Calculated properties

CaY₂OTe₃ (Imm2); HSE06; calculated min. direct gap 2.05 eV; calculated band gap with SOC 1.80 eV
NiV2O5 (Cc); r2SCAN+U; mean atomic volume 10.1 Å^3/atom
W₂MoN₆ (P-62m); r²SCAN; crystallographic density D_x 10.64 g cm⁻³; signed distance to the hull of all other phases (positive above) 84 meV atom⁻¹; E_coh 5.97 eV per atom
Ni5SnO4(BO3)2 (P21/c); r2SCAN+U; maximum local magnetic moment 1.70 Bohr magnetons; magnetization 0.00 T; FM stabilisation energy against the most favourable competing order -26 meV per magnetic atom